Task: estimate the DFT (PBE) result for CaMgSc2O5 [Cmcm].
Answer: formation enthalpy -3.21 eV atom⁻¹

Task: estimate the r2SCAN meta-GGA result for Li4BeZnGe2 [P-6m2].
Answer: formation enthalpy -0.33 eV atom⁻¹

Q: What does r2SCAN+rVV10 give for ErSbTe3 [R3m]?
A: The formation enthalpy is -0.86 eV atom⁻¹.

Q: What does r2SCAN+rVV10 give for ZnAu2SnTe4 [I-4] (non-spin-polarized)?
A: The formation enthalpy is -0.16 eV atom⁻¹.

Q: What does r2SCAN meta-GGA give for silver perrhenate [Imma] (non-spin-polarized)?
A: The formation enthalpy is -1.37 eV atom⁻¹.
In experiments on AgReO4 (I41/a), the formation enthalpy is -736.38 kJ/mol.

Task: estimate the r2SCAN meta-GGA result for YMnPt [P4/nmm].
Answer: formation enthalpy -0.89 eV atom⁻¹

Q: What does r2SCAN+U give for RbLiFe2O4 [Pma2]?
A: The formation enthalpy is -1.82 eV atom⁻¹.

Q: What does HSEsol give for 2H-PbI2 [P-3m1]?
A: The formation enthalpy is -0.70 eV atom⁻¹.
Experiment gives it a formation enthalpy of -175.5 kJ/mol (trigonal, 298 K).

Task: estimate the r2SCAN+rVV10 result for WO(PO4) [Pnma].
Answer: formation enthalpy -2.31 eV atom⁻¹

Task: estimate the r2SCAN meta-GGA result for MgPt(CN)2 [Amm2].
Answer: formation enthalpy -0.24 eV atom⁻¹

Task: estimate the DFT (PBE) result for TaRe [Pm-3m].
Answer: formation enthalpy -0.42 eV atom⁻¹

Task: estimate the r2SCAN+U+rVV10 result for CrVSCl3 [C2/c].
Answer: formation enthalpy -1.24 eV atom⁻¹

Q: What does r2SCAN meta-GGA give for Ca2LaGe2Si2 [P-4m2]?
A: The formation enthalpy is -0.71 eV atom⁻¹.

Task: estimate the DFT (PBE) result for Tl2GeTe5 [I4/mcm].
Answer: formation enthalpy -0.14 eV atom⁻¹

Task: estimate the r2SCAN+U result for Y2CrO4 [Immm].
Answer: formation enthalpy -3.28 eV atom⁻¹

Task: estimate the r2SCAN+rVV10 result for AgAuBr2 [C2/m].
Answer: formation enthalpy -0.23 eV atom⁻¹

Task: estimate the DFT (PBE) result for La5Fe3O12 [P1].
Answer: formation enthalpy -2.56 eV atom⁻¹

Task: estimate the r2SCAN+rVV10 result for Eu2I3Br [Pmc21].
Answer: formation enthalpy -1.97 eV atom⁻¹

Task: estimate the r2SCAN+U result for KCrF4 [P4/mmm].
Answer: formation enthalpy -3.06 eV atom⁻¹

Q: What does r2SCAN meta-GGA give for IrAuCd2H2 [P4/mmm]?
A: The formation enthalpy is 0.01 eV atom⁻¹.

Q: What does r2SCAN meta-GGA give for FeIBr2 [C2/c]?
A: The formation enthalpy is -0.48 eV atom⁻¹.

Task: estimate the r2SCAN meta-GGA result for ZrCo4Pt [F-43m].
Answer: formation enthalpy -0.32 eV atom⁻¹

Task: estimate the r2SCAN+rVV10 result for ZrI2Cl [Pmm2].
Answer: formation enthalpy -1.43 eV atom⁻¹

Task: estimate the r2SCAN meta-GGA result for Fe2In2Cr7S16 [Pm].
Answer: formation enthalpy -0.91 eV atom⁻¹

Task: estimate the optB86b-vdW result for PaTi2 [R-3m].
Answer: formation enthalpy 0.17 eV atom⁻¹

Task: estimate the DFT (PBE) result for Sm2Rh4InPb [P4/mmm].
Answer: formation enthalpy -0.56 eV atom⁻¹

Q: What does r2SCAN+U+rVV10 give for FeWCl6 [Cc]?
A: The formation enthalpy is -1.08 eV atom⁻¹.

Task: estimate the r2SCAN meta-GGA result for BiIrF6 [R-3m].
Answer: formation enthalpy -1.96 eV atom⁻¹

Q: What does r2SCAN meta-GGA give for LuPdPb [P63mc]?
A: The formation enthalpy is -0.71 eV atom⁻¹.

Q: What does r2SCAN+rVV10 give for Rb2PtS5 [P21/m]?
A: The formation enthalpy is -0.76 eV atom⁻¹.

Task: estimate the r2SCAN meta-GGA result for RhAu2Zn2 [I4/mmm].
Answer: formation enthalpy -0.32 eV atom⁻¹

Task: estimate the r2SCAN+U+rVV10 result for VOBr2 [Ama2].
Answer: formation enthalpy -1.47 eV atom⁻¹